First-principles data

At the rev-vdW-DF2 level, HCHO* → HCO* + H* on Ru(0001) precovered with 1.3 dmbd nm⁻² (1.59 nm² cell, dmbd: 2,3-dimethylbutadiene) (remark: this method missed its lab check on clean surfaces' barriers; the clean surface's cell may differ in width) shows an energy of the transition state less that on the clean surface, both relative to the gas of -0.05 eV.
According to optB88-vdW//rev-vdW-DF2, the reaction Ir(MeCp)(cod)* → Ir(cyclo[C(CH2)CHCHCHCH])(cod)* + H* on Ir(111) precovered with 3.7 NH per nm² (1.61 nm² cell, cod: 1,5-cyclooctadiene) (remark: the same calculation in rev-vdW-DF2 missed its lab check on clean surfaces' barriers; the layer has a lower arrangement that the search missed; the search may have missed a lower arrangement of the layer; it binds differently on the clean surface) has an energy of the transition state less that on the clean surface, both relative to the gas of 0.69 eV.
According to RPBE//rev-vdW-DF2, the reaction Co(acac)3* → Co(CH3C(O)CHC(CH2)O)(acac)2* + H* on Co/Si-terminated CoSi(100) precovered with 1.9 N(CH3)2 per nm² (1.56 nm² cell, acac: acetylacetonate) has an energy of the transition state less that on the clean surface, both relative to the gas of 1.38 eV.
At the rev-vdW-DF2 level, the reaction NH3* + F* → NH2* + HF* on Rh(111) precovered with 11.9 F per nm² (1.01 nm² cell) (remark: this method missed its lab check on clean surfaces' barriers; the barrier may be too high, as the path starts above the reactants' lowest state; the saddle has no imaginary mode on a rigid slab; it binds differently on the clean surface) shows an energy of the transition state less that on the clean surface, both relative to the gas of 1.00 eV.